{"formula": "OH-terminated α-cristobalite SiO2(101), 4.9 single SiOH/nm²", "case": "reaction O-VOCl2* + NH3 → O-VOCl(NH2)* + HCl (co-reactant's ligand exchange; following O-H* + VOCl3 → O-VOCl2* + HCl; the grafted V is bonded to one O of the surface), A = 1.63 nm² per surface cell", "xc": "r²SCAN+rVV10", "lower bound on the transition state's imaginary frequency [cm-1]": 955}
{"formula": "bare GaP(110)", "case": "etch step *GaBr2 + Br2(g) → *GaBr2-Br + Br (on 1 P), where Br is shared with Ga (Br2 splitting its Br-Br bond; once the site has reacted with 2 Br2), 1.25 nm² cell", "xc": "r²SCAN+rVV10", "remark": "the molecule first splits at other atoms; the saddle covers only a later part of the step; so low a frequency is only rough", "lower bound on the transition state's imaginary frequency [cm-1]": 58}